According to HSE, Al4NPAs2 (space group P-42m) (-2% biaxial strain in the (001) plane) has a calculated smallest direct gap of 0.458 eV, an energy relative to the unstrained cell of 7.498 meV/atom and a mean in-plane stress, positive in tension of -3.344 GPa.
According to HISS, CaPd2PAs (space group I4mm) has a calculated band gap of 0.00 eV.
According to GGA-PBEsol, Al1 Ga2 Zr6 (space group P-62m) (remark: without LO-TO splitting) has a highest zone-center phonon frequency of 363 cm⁻¹.
At the r²SCAN+rVV10 level, C1 N2 Ta1 W2 (space group C2) (at 5 GPa) shows a density of states within about 0.2 eV of the Fermi level of 0.303 states/eV per atom.